First-principles data

[ωB97X-D3(BJ)] the gas-phase silylation SiBr4 + SiH4 → SiH3SiBr3 + HBr: entropy of reaction at 298 K and 1 bar = 22.9 J/(mol K), reaction zero-point energy change ΔE_ZPE = -2.7 kJ mol⁻¹
[ωB97X-D3(BJ)] gas-phase reaction Ru(EtCp)(dmpd) + Si(OH)(NH2)3 → Ru(OSi(NH2)3)(EtCp) + Hdmpd, second reactant: a molecular model of a silanol on nitride; surface modeled: silicon nitride; Hdmpd: 2,4-dimethyl-1,3-pentadiene, dmpd: 2,4-dimethylpentadienyl (remark: the new group bends back onto the metal, which a surface may not allow): entropy of reaction at 298 K and 1 bar = 35.1 J/(mol K), reaction zero-point energy change ΔE_ZPE = -2.7 kJ mol⁻¹
[ωB97X-D3(BJ)] the gas-phase reaction MoOCl4 + Si(NH2)(OSiH3)3 → Mo(NHSi(OSiH3)3)(OH)Cl4, second reactant: a molecular model of an amino group on oxide; surface modeled: silicon oxynitride: entropy of reaction at 298 K and 1 bar = -208.3 J/(mol K), reaction zero-point energy change ΔE_ZPE = 5.7 kJ mol⁻¹
[ωB97X-D3(BJ)] gas-phase protolysis Ir(EtCp)(chd) + N2H4 → Ir(NH2NH)(chd) + EtCpH, EtCpH: 1-ethylcyclopentadiene, chd: 1,3-cyclohexadiene: entropy of reaction at 298 K and 1 bar = 27.5 J/(mol K), reaction zero-point energy change ΔE_ZPE = -3.5 kJ mol⁻¹
[ωB97X-D3(BJ)] homogeneous gas reaction in which MoOCl4 and AlH(CH3)2 swap ligands to yield MoH(O)Cl3 and Al(CH3)2Cl: entropy of reaction at 298 K and 1 bar = 17.6 J/(mol K), reaction zero-point energy change ΔE_ZPE = 5.7 kJ mol⁻¹
[ωB97X-D3(BJ)] gas-phase reaction HF + SiH(OSiH3)3 → H2 + SiF(OSiH3)3, second reactant: a molecular model of a hydride; surface modeled: silica: entropy of reaction at 298 K and 1 bar = -21.4 J/(mol K), reaction zero-point energy change ΔE_ZPE = -13.1 kJ mol⁻¹
[ωB97X-D3(BJ)] gas-phase abstraction Ru(EtCp)(dmpd) + CH3 → Ru(CH3C(CH2)CHC(CH2)CH2)(EtCp) + CH4, dmpd: 2,4-dimethylpentadienyl: entropy of reaction at 298 K and 1 bar = 0.6 J/(mol K), reaction zero-point energy change ΔE_ZPE = 3.3 kJ mol⁻¹
[ωB97X-D3(BJ)] gas-phase ligand exchange MoO2Br2 + Al(N(CH3)2)3 → MoO2(N(CH3)2)Br + Al(N(CH3)2)2Br: entropy of reaction at 298 K and 1 bar = 20.4 J/(mol K), reaction zero-point energy change ΔE_ZPE = 1.4 kJ mol⁻¹
[ωB97X-D3(BJ)] Ni(CH3N(CH3)CH2CH(CH2)O)(dmap) + H2 product channel of the gas-phase Ni(dmap)2 + H reaction, dmap: 1-dimethylamino-2-propoxide: entropy of reaction at 298 K and 1 bar = 34.7 J/(mol K), reaction zero-point energy change ΔE_ZPE = -13.4 kJ mol⁻¹
[ωB97X-D3(BJ)] gas-phase reaction Zr(N(CH3)2)4 + HOSiH2OSiH2OH → Zr(OSiH2OSiH2OH)(N(CH3)2)3 + HN(CH3)2, second reactant: a molecular model of a pair of neighbouring silanols; surface modeled: silica (remark: a species has a lower, rearranged form): entropy of reaction at 298 K and 1 bar = -28.7 J/(mol K), reaction zero-point energy change ΔE_ZPE = 9.3 kJ mol⁻¹
[ωB97X-D3(BJ)] homogeneous gas reaction in which AlF3 and Zn(C2H5)2 swap ligands to yield Al(C2H5)F2 and Zn(C2H5)F: entropy of reaction at 298 K and 1 bar = 12.0 J/(mol K), reaction zero-point energy change ΔE_ZPE = 0.6 kJ mol⁻¹
[ωB97X-D3(BJ)] the gas-phase oxidative addition PtCl2(CO)2 + CH4 → PtH(CH3)Cl2(CO)2: entropy of reaction at 298 K and 1 bar = -116.4 J/(mol K), reaction zero-point energy change ΔE_ZPE = 1.5 kJ mol⁻¹
[ωB97X-D3(BJ)] TiBr3 + CH3Br abstraction channel of the gas-phase TiBr4 + CH3 reaction: entropy of reaction at 298 K and 1 bar = 25.4 J/(mol K), reaction zero-point energy change ΔE_ZPE = 16.6 kJ mol⁻¹
[ωB97X-D3(BJ)] the gas-phase addition MoO2F2 + CH4 → Mo(CH3O)(OH)F2: entropy of reaction at 298 K and 1 bar = -93.9 J/(mol K), reaction zero-point energy change ΔE_ZPE = 8.3 kJ mol⁻¹
[ωB97X-D3(BJ)] homogeneous gas reaction in which ScBr3 and AlI3 swap ligands to yield ScBr2I and AlBrI2: entropy of reaction at 298 K and 1 bar = 18.2 J/(mol K), reaction zero-point energy change ΔE_ZPE = 0.2 kJ mol⁻¹
[ωB97X-D3(BJ)] gas-phase reaction Mo(CO)5 + C6H5OH → MoH(OC6H5)(CO)5, second reactant: a molecular model of a phenolic hydroxyl; surface modeled: an oxidised carbon mask, or a resist (remark: the product's new H bridges the metal and a ligand's carbon): entropy of reaction at 298 K and 1 bar = -166.5 J/(mol K), reaction zero-point energy change ΔE_ZPE = -7.4 kJ mol⁻¹